| Compound | Symmetry | Theory | Magnetic moment per atom [μ_B/atom] |
|---|---|---|---|
| KNa₂BiF₆ | Pmn2₁, No. 31 | r2SCAN+rVV10 | 0.0 |
| Rb₂ZnSiS₄ | I4̄2m, No. 121 | r2SCAN+rVV10 | 0.0 |